First-principles data

We ran transition-state theory on rev-vdW-DF2//r2SCAN+rVV10 on the reaction SiH4(g) → SiH3* + H* (dissociative adsorption; SiH3 goes to the Al atom and H to the N atom) at two top atoms that surface each other across a trough (bare Al and bare N) on clean (10-10) face of AlN (lateral cell area of 1.23 nm²) (remark: r2SCAN+rVV10 missed its lab check on barriers) and found that its log₁₀ of the rate of crossing the barrier from the gas, per free site, in s⁻¹, at p = 1 Torr and T = 1100 °C is 3.3, its log₁₀ of the rate of crossing the barrier from the gas, per free site, in s⁻¹, at p = 1 Torr and T = 1350 °C is 3.4, its log₁₀ of the rate of crossing the barrier from the gas, per free site, in s⁻¹, at p = 1 Torr and T = 1600 °C is 3.5, its log10 of the rate constant in s⁻¹ from the adsorbed state at 1100 °C is 10.8 and its log10 of the rate constant in s⁻¹ from the adsorbed state at 1350 °C is 11.1.
We ran DFT (PBEsol) on PdHf2 (#227) (relaxed using the r2SCAN functional) (remark: it has a gap, or nearly one, in some functional, so may be no metal) and found that its areal ballistic conductance for transport normal to the (001) plane is 0.443 ×10¹⁵ S/m², its areal ballistic conductance for transport normal to the (110) plane is 0.431 ×10¹⁵ S/m² and its areal ballistic conductance for transport normal to the (111) plane is 0.437 ×10¹⁵ S/m².
We ran r2SCAN with half a core hole on an O atom (neighbours Ga at 1.90 Å (which has 4 O), Zn at 2.04 Å (5 O), Zn at 2.12 Å (5 O), In at 2.17 Å (6 O)) in glassy InGaZnO4 (defect-free, melt-quenched sample 5, broadened by 1 eV, energy scale aligned to the experimental peak of ZnO) (remark: such values missed their lab check; a learned potential made the glass) and found that its O K-edge absorption onset at a cross section of 0.25 Mb is 532.17 eV, its absorption-weighted mean photon energy ⟨E⟩ at the O K edge from 528 to 548 eV is 538.76 eV, its energy position of peak 1 of 3 in the O K-edge X-ray absorption near-edge structure is 534.6 eV, its O K-edge absorption peak energy (2nd of 3 peaks) is 537.4 eV and its O K-edge XANES peak position (peak 3 of 3) is 540.6 eV.
We ran r2SCAN with HSE06 band edges on Si(i) in monoclinic HfO2 (#14) (remark: a lower state may be missing; the host's gap may be too narrow) and found that its (0/+2) defect level above the top of the valence band is 4.57 eV and its (0/+2) defect level below the bottom of the conduction band is 1.12 eV.
When cyclo[CH2CH2CH2CH2CH2CH2CH2CH2]* on Ir(211) is calculated with detailed balance with unit sticking on optB88-vdW//rev-vdW-DF2 (remark: the same calculation in rev-vdW-DF2 missed its lab check on binding energies), the log10 k_des(200 °C) in s⁻¹ is 5.2, the log10 k_des(300 °C) in s⁻¹ is 7.2 and the log10 k_des(400 °C) in s⁻¹ is 8.6.
We ran DFT (r2SCAN) on B on Si's site next to interstitial H in alpha-quartz SiO2 (P3221) (charge 0, C1 symmetry, local vibrational mode: the 6th highest of 7, in a phonon gap) (remark: its lab check passed, but had no case like this) and found that its ν_harm is 922 cm^-1 and its harmonic LVM frequency for ¹⁰B instead of ¹¹B at the defect B site is 925 cm^-1.
We ran r2SCAN+rVV10 on germanium-doped tetragonal-phase ZrO2 (P42/nmc), doping level 6.25% of cation sites (-3% biaxial strain relative to the polar phase's (001) plane, lowest-energy orientation for this phase, one Zr30Ge2O64 SQS cell) and found that its effective coordination number of germanium is 4.0, its mean Ge bond length is 1.782 Å, its effective coordination number of zirconium is 6.4, its mean Zr bond length is 2.128 Å, its effective coordination number of oxygen is 3.0 and its mean O bond length is 2.092 Å.
When Cu4Sc3Si4 (#71) (r2SCAN-optimized geometry with lattice parameters a < b < c) is calculated with LAK, the areal ballistic conductance for transport normal to the (111) plane is 0.308 ×10¹⁵ S/m².
When free-standing monolayer 1H-MoS2 with a 21.8°, Mo-Mo-bonded 5-7 tilt boundary and one adsorbed W atom (at the first-order saddle point of the penetration path) is calculated with r2SCAN+rVV10 (remark: the spin state depends on the k-mesh), the Hirshfeld spin moment of W is 0.04 μB and the total magnetization is 2 μB.
When the reaction BC* → B* + C* on Al/Co-terminated CoAl(110) is calculated with r2SCAN+rVV10//rev-vdW-DF2 (remark: the same calculation in rev-vdW-DF2 missed its lab check; the saddle has no imaginary mode on a rigid slab; the slab's lower magnetic state isn't used), the intrinsic activation energy of the surface step, from the adsorbed reactant is 0.83 eV.
We ran ωB97M-V//ωB97X-D3(BJ) on gaseous SnH3(NCO) (name: trihydrido(isocyanato)tin) (remark: not checked against measurements) and found that its vertical ionization energy is 10.55 eV, its adiabatic ionisation energy is 10.09 eV, its EA_ad is 0.53 eV and its VDE (anion) is 2.33 eV.
We ran RPBE//rev-vdW-DF2 on a (001)-oriented surface of Al2Cu (#140) (outer planes as cut: Cu2/Al4/Cu2/Al4 at depths of 0.0/1.2/2.4/3.7 Å, axes: 6.0 × 6.0 × 4.9 Å) (remark: not checked against measurements) and found that its electron work function is 4.2 eV.
When the gas-phase dissociative ionization e⁻ + Ru(CO)4(PMe3) → Ru(CO)4 + PMe3⁺ + 2 e⁻ is calculated with PBE0-D3(BJ)//ωB97X-D3(BJ) (remark: not checked against measurements), the thermochemical onset at 0 K is 9.60 eV.
When an isolated pair of neutral H and Si atoms (lowest electronic state found, head-on collision, by centre-of-mass energy) is calculated with scalar-relativistic PBE0 (remark: not checked against measurements), the r_min at 1 eV is 1.037 Å, the r_min at 3 eV is 0.968 Å, the r_min at 10 eV is 0.823 Å, the r_min at 30 eV is 0.630 Å, the r_min at 100 eV is 0.3839 Å and the r_min at 300 eV is 0.2197 Å.
When the aqueous cleavage of the Si-H bond of Si-H on the dimer of a nine-atom cage cut from Si(100) and capped with H (a cluster model of silicon) by OH⁻ (3 extra explicit H2O, [etchant] = 1 M, associative pathway) is calculated with LC-ωPBE-D3(BJ)/SMD//B3LYP-D4 (remark: this method missed its lab check; in ωB97M-V/SMD it lies below a neighboring minimum, so is no barrier from that side), the G(TS3, H transfer) − G(isolated reactants) at 25 °C is 66.4 kJ/mol.
When Vac(O)-mediated C(O) diffusion in anatase (TiO2) (path: the lowest for long-range travel along one line, charge 0) is calculated with DFT (PBEsol) (remark: a rival form or path lies close; not checked against measurements), the lowest principal value of the migration dipole tensor, P_saddle − ⟨P_ground⟩ with the ground state averaged over its orientations (positive when it dilates the lattice) is -2.8 eV, the second-largest eigenvalue of the migration dipole tensor P_sad − ⟨Pgs⟩, ground state averaged over its orientations, positive sign for dilation is 0.3 eV and the largest eigenvalue of ΔPij = Pij(saddle) − ⟨Pij(ground state)⟩ averaged over orientations (positive for lattice expansion) is 5.9 eV.